Computed values

CoBi [P6₃/mmc, #194]; LDA; lowest Γ-point phonon frequency excluding acoustic modes (imaginary reported as negative) 112.2 cm⁻¹
ZnSnAsSb [R3m, #160]; PBEsol; lowest Γ-point phonon frequency excluding acoustic modes (imaginary reported as negative) 38.32 cm⁻¹
BeZnSeTe [Pmm2, #25], +2.4% uniaxial strain along [001]; PBEsol; lowest Γ-point phonon frequency excluding acoustic modes (imaginary reported as negative) 78.09 cm⁻¹; κ_l,avg (300 K) 18.62 W m⁻¹ K⁻¹; Tr(κ_L)/3 at room temperature with zero isotopic mass variance 20.19 W m⁻¹ K⁻¹
Ca₆ZrSe₈ [Fm3̄m, #225], -0.75% biaxial strain in the (001) plane; PET-MAD-S 1.6 (machine-learned potential); lowest Γ-point phonon frequency excluding acoustic modes (imaginary reported as negative) 70.18 cm⁻¹
Zr₂GaAl₃ [R3̄m, #166]; PBEsol; lowest Γ-point phonon frequency excluding acoustic modes (imaginary reported as negative) 113.5 cm⁻¹
Li₄OBr₂ [I4/mmm, #139], +0.75% uniaxial strain along [110]; r²SCAN; lowest Γ-point phonon frequency excluding acoustic modes (imaginary reported as negative) 86.92 cm⁻¹
antifluorite dimagnesium carbide, +0.75% biaxial strain in the (110) plane; r²SCAN+D4; lowest Γ-point phonon frequency excluding acoustic modes (imaginary reported as negative) 373.8 cm⁻¹; average high-frequency dielectric constant 7.799; static refractive index n(0) averaged over directions 2.793
Hf3Co4Zn [R-3m]; r²SCAN; lowest Γ-point phonon frequency excluding acoustic modes (imaginary reported as negative) 98.12 cm⁻¹
RhNi₂Co₃ [P4/mmm, #123]; r²SCAN; lowest Γ-point phonon frequency excluding acoustic modes (imaginary reported as negative) 101.5 cm⁻¹
scheelite-type calcium molybdate [I4₁/a, #88], +3% uniaxial strain along [110]; r²SCAN; lowest Γ-point phonon frequency excluding acoustic modes (imaginary reported as negative) 117.0 cm⁻¹
Ga5AlN2Sb4 [P3m1]; r²SCAN; lowest Γ-point phonon frequency excluding acoustic modes (imaginary reported as negative) -72.22 cm⁻¹
ferroelectric lithium tantalate [R3c, #161], +0.8% biaxial strain in the (10-10) plane; PBEsol; lowest Γ-point phonon frequency excluding acoustic modes (imaginary reported as negative) 136.8 cm⁻¹; average high-frequency dielectric constant 5.079; static refractive index n(0) averaged over directions 2.254 [experiment: unstrained LiTaO3 (R3c): electronic permittivity = 4.527 (single crystal, along c, 300 K, polarized infrared reflectivity), refractive index = 2.1834 (single crystal, at 600 nm)]